DFT results

beta-silicon nitride, (Ge_{Si} + Si_{N}) complex by DFT (r2SCAN) (remark: Ge_Si–Si_N(0) can rearrange into a lower defect; Ge_Si–Si_N can rearrange into a lower defect) -> metastable acceptor ionization energy (0/-1) 1.62 eV
ferroelectric orthorhombic hafnium oxide, (Ta_{Hf} + Hᵢ) complex by hybrid DFT (HSE06) (remark: some electrons of Ta_Hf–H_i(-5) may be the host's own) -> metastable (-4/-5) transition level above the valence band 5.51 eV, metastable (-4/-5) transition level below the conduction band 0.57 eV
HZO (HfZrO₄) (space group Pc), (F_{O} + Y_{Zr}) complex, long-range-ordered alloy by DFT (r2SCAN) -> metastable acceptor ionization energy (0/-1) 4.62 eV, metastable (-1/-2) double acceptor level above the valence band 4.57 eV
CuAu-I ordered InGaAs₂ (space group P-4m2), (Sn_{In} + V_{As}) complex, long-range-ordered alloy by hybrid DFT (HSE06) -> metastable (+1/0) donor level above the valence band 0.39 eV, metastable donor ionization energy (+1/0) 0.23 eV